Within PET-OMat-S (machine-learned potential), TiGeSi4N8 (space group I-4) is found to have a lowest optical phonon at the zone centre (negative if imaginary) of 142.4 cm⁻¹.

Within revPBE+D3, wurtzite HgS is found to have a lowest optical phonon at the zone centre (negative if imaginary) of 14.93 cm⁻¹.

Within PET-OMat-S (machine-learned potential), monoclinic SbAl2PAs2 (space group No. 8) is found to have a lowest optical phonon at the zone centre (negative if imaginary) of 65.80 cm⁻¹.

CdHgS2 (space group P3m1) (+1.5% biaxial strain in the (0001) plane) was studied in PBEsol, where its lowest optical phonon at the zone centre (negative if imaginary) equals 32.39 cm⁻¹.